| Crystal | Space group | Method | Result |
|---|---|---|---|
| TlAgZrSe3 | P2_1/m | r2SCAN+rVV10 | Se 4p PDOS per atom integrated over occupied states 4.6; Se 4p-band center vs. VBM (occupied states) -2.63 eV |
| BiV2O6 | P-1 | r2SCAN+U | O 2p PDOS per atom integrated over occupied states 4.9; O 2p-band center vs. VBM (occupied states) -4.15 eV |
| TaMo2Te2Se4 | P3m1 | r2SCAN+rVV10 | Ta 5d PDOS per atom integrated over occupied states 4.2; band center ε_5d − EF of occupied Ta states -2.34 eV; Mo 4d PDOS per atom integrated over occupied states 5.2; band center ε_4d − EF of occupied Mo states -3.35 eV; Te 5s PDOS per atom integrated over occupied states 1.8; band center ε_5s − EF of occupied Te states -11.36 eV |
| La3In2Al2 | C2/m | r2SCAN | La 5d PDOS per atom integrated over occupied states 2.1; band center ε_5d − EF of occupied La states -1.42 eV; La 4f PDOS per atom integrated over occupied states 0.1; band center ε_4f − EF of occupied La states -1.10 eV; In 5s PDOS per atom integrated over occupied states 1.2; band center ε_5s − EF of occupied In states -5.36 eV |
| YCoZn | C2/m | r2SCAN | Y 4d PDOS per atom integrated over occupied states 2.4; band center ε_4d − EF of occupied Y states -2.07 eV; Co 3d PDOS per atom integrated over occupied states 7.9; band center ε_3d − EF of occupied Co states -1.97 eV; Zn 3d PDOS per atom integrated over occupied states 9.9; band center ε_3d − EF of occupied Zn states -7.32 eV |
| NaRh6Si4 | P-6m2 | r2SCAN | Rh 4d PDOS per atom integrated over occupied states 8.4; band center ε_4d − EF of occupied Rh states -2.74 eV; Si 3p PDOS per atom integrated over occupied states 2.6; band center ε_3p − EF of occupied Si states -4.07 eV |
| Ca3AgIn3Si2 | P-62m | r2SCAN | Ag 4d PDOS per atom integrated over occupied states 9.7; band center ε_4d − EF of occupied Ag states -5.40 eV; In 5s PDOS per atom integrated over occupied states 1.3; band center ε_5s − EF of occupied In states -5.89 eV; In 5p PDOS per atom integrated over occupied states 2.5; band center ε_5p − EF of occupied In states -3.02 eV |
| Pt3IrTe8 | C2/m | r2SCAN+rVV10 | Pt 5d PDOS per atom integrated over occupied states 8.8; band center ε_5d − EF of occupied Pt states -4.23 eV; Ir 5d PDOS per atom integrated over occupied states 8.0; band center ε_5d − EF of occupied Ir states -3.06 eV; Te 5s PDOS per atom integrated over occupied states 1.9; band center ε_5s − EF of occupied Te states -11.92 eV |